{"compound": "4H-SiC", "space_group": "P63mc", "system": "Ni on C's site, 4H polytype, quasi-cubic (k) C site, charge +2, Ni relaxed off the site, like an interstitial beside a vacancy, no free-carrier scattering, 1e20 defects/cm³", "method": "HSE06 (partly with r2SCAN force constants) + T-matrix and Boltzmann transport", "remark": "the same calculation in r2SCAN missed its lab check on dopants that give free carriers; the defect's scattering is probably a little low; from a small supercell, whose images affect the defect strongly", "phonon thermal conductivity normal to the c-axis at room temperature [W/(m·K)]": 145, "κ_ph(300 K) along c [W/(m·K)]": 136}
{"compound": "Al1 N1", "system": "Re_{Al} defect, defect charge q = 0, n_def = 1 × 10^20 cm^-3, orientation-averaged", "method": "r2SCAN + T-matrix and Boltzmann transport", "remark": "this method missed its lab check", "lattice thermal conductivity at room temperature with defect scattering from the mass difference only [W/(m·K)]": 121, "LTC at room temperature with the defect modelled solely by changes in interatomic force constants [W/(m·K)]": 202}